Simulation summary

According to optPBE-vdW, the Co2SnU2 (100) surface (P4/mbm, #127) (t_film = 7.2 Å) has a computed E_gap of 0.00 eV.

According to HSE06 hybrid DFT, the AuV6 (10-10) surface (R-3, #148) (t_film = 12.9 Å) has a computed E_gap of 0.00 eV.

At the DFT (PBEsol) level, the CHf2Ru6 (111) surface (Fm-3m, #225) (t_film = 4.6 Å) shows an electronic density of states near the Fermi level (within about 0.2 eV) of 1.651 states/eV per atom.

According to r2SCAN meta-GGA, Cd substituting for Si in alpha-quartz SiO2 (P3221) (1 in 18) has a total spin magnetic moment of the cell of 2 Bohr magnetons and a maximum atom-resolved spin moment of 0.418 Bohr magnetons.

According to r2SCAN meta-GGA, Bi3Sr2 (Immm, #71) has a Θ_D (elastic) of 156.8 K.

At the r2SCAN+D3(BJ) level, the (010) surface of gallium monoxide (GaO) (Immm, #71) (t_film = 7.9 Å) shows an ionization potential (IP) of 5.60 eV.

At the DFT (PBEsol) level, the HfN4Ti2Zr (110) surface (P4mm, #99) (t_film = 11.0 Å) shows an electronic density of states near the Fermi level (within about 0.2 eV) of 0.387 states/eV per atom.

According to DFT (PBEsol), Sr3As2 (P-3m1) has a Θ_D (elastic) of 211.8 K.